PBEsol ΔSCF on r2SCAN+rVV10 geometries run on bare CoSi2(111), ending in a Si-Co-Si trilayer, surface Co atom (bonded to 7 Si, and to S of the adsorbate; 0.2 Å below the adsorbate-free surface's top heavy atom) beside intact adsorbed SOCl2, coverage 0.91 per nm² (remark: its lab check passed, but had no case like this; its calibration, in a metal, may not carry over; at best metastable, as a reacted form is lower) finished: Co 2p3/2 XPS peak position on a Fermi-referenced binding-energy scale calibrated with one measured line = 778.70 eV
r2SCAN ΔSCF on r2SCAN+rVV10 geometries run on bare Co(0001), surface Co atom (bonded to 9 Co, and to 2 O of the adsorbate; 0.2 Å above the adsorbate-free surface's top heavy atom) beside reacted H2O2 (split into 2 × OH (on Co)), coverage 1.19 per nm² (remark: its calibration, in a metal, may not carry over; other products may be lower; about the mean of a spin-split line) finished: Co 2p3/2 XPS peak position on a Fermi-referenced binding-energy scale calibrated with one measured line = 778.35 eV
RPBE ΔSCF on r2SCAN+rVV10 geometries run on Mo(110)-(2×1)-O (θ = 1/2, 3-fold hollow sites), Co atom (bonded to 7 C) of intact adsorbed CoCp(CO)2, adsorbed at an areal density of 0.89/nm² (remark: its lab check passed, but had no case like this; its calibration, in a metal, may not carry over; less sure for a transition metal in a compound) finished: Co 2p3/2 XPS peak position on a Fermi-referenced binding-energy scale calibrated with one measured line = 779.23 eV
RPBE ΔSCF on r2SCAN+rVV10 geometries run on bare C54-TiSi2(001), Co atom (bonded to H and 2 C, and to 2 Si and Ti of the surface) of intact adsorbed CoCp2, coverage 0.64 per nm² (remark: its lab check passed, but had no case like this; the thin slab distorts; the surface is metastable, as it has a lower form; partly dissociated, with a bond stretched by over 18%; its calibration, in a metal, may not carry over; less sure for a transition metal in a compound) finished: Co 2p3/2 XPS peak position on a Fermi-referenced binding-energy scale calibrated with one measured line = 778.12 eV